First-principles data

Within r2SCAN, the (103) surface plane of NdCuSb$_{2}$ (space group P4/nmm) is found to have a work function of 4.10 eV.

Within r2SCAN+rVV10, the (101) surface plane of Ba$_{2}$BiF$_{2}$ (space group I4/mmm) is found to have a work function of 3.24 eV.

Within r2SCAN, the (10-18) surface plane of Ti$_{5}$GeN$_{4}$ (space group P6$_{3}$/mmc) is found to have a work function of 3.65 eV.

Within r2SCAN, the (111) surface plane of MgPdSn (space group Pnma) is found to have a work function of 4.06 eV.

The (111) surface plane of TiTaB$_{2}$ (space group P2$_{1}$/m) was studied in r2SCAN, where its work function equals 4.75 eV.

Within r2SCAN, the (11-23) surface plane of LiLa$_{2}$Mg$_{3}$ (space group R-3m) is found to have a work function of 3.15 eV.

The (01-12) surface plane of Tc$_{3}$N$_{2}$ (space group R-3m) was studied in r2SCAN, where its work function equals 4.77 eV.

The (111) surface plane of Li$_{3}$Pd (space group Fm-3m) was studied in r2SCAN, where its work function equals 2.93 eV.

The (130) surface plane of ScTi$_{4}$C$_{4}$O (space group P4$_{2}$/m) was studied in r2SCAN, where its work function equals 3.35 eV.

Within r2SCAN, the (101) surface plane of Hf$_{2}$Mo$_{2}$C$_{3}$ (space group C2/m) is found to have a work function of 3.80 eV.

The (023) surface plane of NbMo$_{2}$C$_{2}$ (space group Cmcm) was studied in PBEsol, where its work function equals 4.65 eV.

Within r2SCAN, the (210) surface plane of Li$_{2}$CuBi (space group F-43m) is found to have a work function of 3.64 eV.

Within r2SCAN+rVV10, the (152) surface plane of CsYAgTe$_{3}$ (space group Cmcm) is found to have a work function of 4.65 eV.

Within r2SCAN, the (0001) surface of MgHf3B8 (space group P6/mmm) is found to have a work function of 3.33 eV.

Within r2SCAN, the (331) surface plane of HfPt$_{2}$ (space group Fm-3m) is found to have a work function of 4.70 eV.

Within r2SCAN, the (151) surface plane of Ta$_{2}$W$_{3}$Si$_{10}$ (space group C2/m) is found to have a work function of 4.44 eV.